Calculated properties

We ran r2SCAN+rVV10 on the band of the O-H stretch of weakly hydrogen-bonded OH bonded to Si (the higher in wavenumber of 2 such; 2 modes per cell) at the reacting site before the step O-H* + Si(nPr)Cl3 → O-SiCl3* + C3H8 on low-cristobalite SiO2(101) (single-silanol coverage: 4.9 nm⁻²) (cell area 1.6 nm²) (remark: not checked against measurements) and found that its infrared intensity (per cell, field normal to the surface) is 8.9 km/mol. When an In vacancy near the interface of pseudomorphic In0.5Ga0.5As on InP(001) (2.2 Å into the In0.5Ga0.5As from interface 1, at a site bonded to 4 As) is calculated with HSE06 (remark: one site in one model; one charge is only metastable; the defect moves or rebonds away from this site; not converged with the cell's size; a broken-symmetry spin state; this method missed its lab check; includes rebonding), the vertical level above valence band of In0.5Ga0.5As (charge 0 to -1) is 1.06 eV, the relaxation energy after the vertical transition (charge 0 to -1) is 0.47 eV and the mass-weighted displacement ΔQ between the charge states (0/-1) is 20.2 amu^½ Å. When Si3Ge (P-4m2) with Sn on 0.521% of the Si sites (1.9×10²⁰ cm⁻³) (ordered alloy, periodic array of neutral dopants, site beside 2 Si and 2 Ge, at the undoped r2SCAN lattice, site symmetry mm2, no spin-orbit coupling) is calculated with TASK on r2SCAN geometries (remark: the same calculation in HSE06 missed its lab check; another form is close in energy, and other methods may prefer it), the calculated change in the band gap on doping (between the host-like band edges) is -0.009 eV. We ran HSE06 on a substitutional Ta impurity at the Hf site (TaHf) in HfZrO4 (#4) (chemically ordered alloy, elemental reservoirs (Δμ_i = 0 for all species)) (remark: a hybrid suits this metal reservoir poorly; not checked against measurements) and found that its formation energy with Fermi level at valence band top (charge -4) is 24.09 eV. We ran BEEF-vdW on rev-vdW-DF2 geometries on an ordered monolayer of the carboxylic acid C7H5F9O2 (R-COOH → RCOO* + ½ H2, R = 1H,1H,2H,2H-perfluorohexyl) on bare Pt(111) (3.75 molecules per nm², 1 per cell) (remark: not checked against measurements) and found that its reaction energy per molecule (from the uncoated surface and the gas, negative if favourable) is -0.37 eV and its work function of the uncoated surface is 5.91 eV. We ran r2SCAN on an O atom (bonded to 2 In and 2 Ga; 2.64 Å from the defect) at an O vacancy (charge +2; the missing O was bonded to 2 In and 2 Ga; nearest metals In at 2.1 Å, Ga at 2.2 Å, In at 2.2 Å, Ga at 2.5 Å and Ga at 3.7 Å) in a-In-Ga-O (cation ratio In:Ga = 2:1) (remark: such values missed their lab check; a learned potential made the glass; the sign means little, as η is near 1) and found that its quadrupole coupling C_Q of ¹⁷O is -2.58 MHz and its field-gradient asymmetry η is 0.96. We ran PBE0-D3(BJ)//ωB97X-D3(BJ) on the gas-phase conversion of Ga(CH3)2I to Ga(CH3)I2 via protonolysis by HI with release of CH4 and found that its reaction enthalpy at 298 K is -139.0 kJ/mol. When an In atom (bonded to 5 O; 3.82 Å from the defect) at interstitial H (charge -1; as H on metal; nearest metals Ga at 1.6 Å, In at 2.1 Å, Zn at 2.9 Å, Zn at 3.4 Å and Zn at 3.4 Å) in a-InGaZnO (In:Ga:Zn = 1:2:1) is calculated with LAK on r2SCAN geometries (remark: such values missed their lab check, which had only other elements; a learned potential made the glass; usually not the lowest form at this charge; includes a lasting rearrangement of the glass), the quadrupole coupling C_Q of ¹¹⁵In is -252 MHz. When a substitutional Re impurity at the Sb site (ReSb) in monoclinic BiSbTe3 (#10) (alloy with ordered site occupancies) is calculated with r2SCAN+rVV10 with HSE06 band edges (remark: this method missed its lab check), the highest stable charge is 1 e and the lowest stable charge is 0.00 e. When AlH(CH3) adsorbed on the mixed aluminum/iridium-terminated (110) face of IrAl already covered with 2.9 PF3 species per square nanometer (surface cell area 1.02 nm²) is calculated with rev-vdW-DF2 (remark: this method missed its lab check on clean surfaces; a bond is so stretched that an adsorbate may be little more than its pieces), the formation energy (against Al(s) and CH4(g)) is -1.66 eV and the change in adsorption energy from the clean surface (positive if weaker) is 0.17 eV. When a surface W atom (bonded to 10 W, and to N of the adsorbate; 0.2 Å above the adsorbate-free surface's top heavy atom; one of 3 alike) beside reacted Mo(NtBu)2(NMe2)2 (split into C10H24MoN3 (on W) and C2H6N (on W)) on pristine W(110) (surface coverage 0.67 nm⁻²) is calculated with RPBE ΔSCF on r2SCAN+rVV10 geometries (remark: its lab check passed, but had no case like this; other products may be lower), the core-level W 4f7/2 binding energy (from the Fermi level, calibrated to one measured line) is 31.35 eV and the core-level W 4f7/2 binding-energy shift (relative to the substrate's own line) is -0.04 eV. We ran r2SCAN on an O atom (bonded to 1 Ga and 3 Zn; 3.40 Å from the defect) at an O vacancy holding one H (charge -1; as H on metal; the missing O was bonded to 3 In and 1 Zn; nearest metals In at 2.1 Å, In at 2.1 Å, In at 2.4 Å, Zn at 2.4 Å and Zn at 3.0 Å) in amorphous InGaZnO4 (remark: such values missed their lab check; a learned potential made the glass; it may ionize in a larger cell; metals trap two of the electrons, and in HSE06 such forms are almost never as stable as charge +1) and found that its quadrupole coupling C_Q of ¹⁷O is -2.07 MHz and its field-gradient asymmetry η is 0.89.